{"formula": "Al(C₂H₅)₂F(ads) on Al₃Ta(110) with Al termination", "xc": "detailed balance with unit sticking on optB88-vdW//rev-vdW-DF2", "remark": "the same calculation in rev-vdW-DF2 missed its lab check on binding energies", "common logarithm of the desorption rate coefficient k_des in s⁻¹ at 200 °C": 0.7, "common logarithm of the desorption rate coefficient k_des in s⁻¹ at 300 °C": 3.8, "common logarithm of the desorption rate coefficient k_des in s⁻¹ at 400 °C": 6.0}
{"formula": "SiH₄(ads) on the mixed Mo–Si termination of tetragonal MoSi₂(110)", "xc": "detailed balance with unit sticking on RPBE//rev-vdW-DF2", "remark": "the same calculation in rev-vdW-DF2 missed its lab check on binding energies", "common logarithm of the desorption rate coefficient k_des in s⁻¹ at 200 °C": 9.0, "common logarithm of the desorption rate coefficient k_des in s⁻¹ at 300 °C": 10.2, "common logarithm of the desorption rate coefficient k_des in s⁻¹ at 400 °C": 10.9}
{"formula": "Ru(chd)(CO)3 adsorbed on Ru(10-15)", "case": "chd: 1,3-cyclohexadiene", "xc": "detailed balance with unit sticking on rev-vdW-DF2", "remark": "this method missed its lab check on binding energies; some starts fell apart, so it may be short-lived", "common logarithm of the desorption rate coefficient k_des in s⁻¹ at 200 °C": -22.5, "common logarithm of the desorption rate coefficient k_des in s⁻¹ at 300 °C": -14.9, "common logarithm of the desorption rate coefficient k_des in s⁻¹ at 400 °C": -9.6}
{"formula": "cyclo[CH(SiH3)CHCHCHCH] adsorbed on Si-terminated C49-TiSi2(021) (axes a < c < b)", "xc": "detailed balance with unit sticking on r²SCAN+rVV10//rev-vdW-DF2", "remark": "the same calculation in rev-vdW-DF2 missed its lab check on binding energies", "common logarithm of the desorption rate coefficient k_des in s⁻¹ at 200 °C": -0.5, "common logarithm of the desorption rate coefficient k_des in s⁻¹ at 300 °C": 3.2, "common logarithm of the desorption rate coefficient k_des in s⁻¹ at 400 °C": 5.8}